{"formula": "AuPbAsO4", "sg": "No. 2", "xc": "MACE-MPA-0 (machine-learned potential)", "remark": "doubtful: it relaxed to a cell whose proportions differ from the given one's by over 8%", "Voigt–Reuss–Hill shear modulus [GPa]": 12.29, "Young's modulus (Voigt–Reuss–Hill average) [GPa]": 31.85, "Poisson's ratio from the Hill-averaged bulk and shear moduli": 0.296, "longitudinal sound velocity v_l (polycrystalline) [km/s]": 2.458, "polycrystalline shear wave velocity [km/s]": 1.322, "θ_D from the mean sound velocity [K]": 166.7}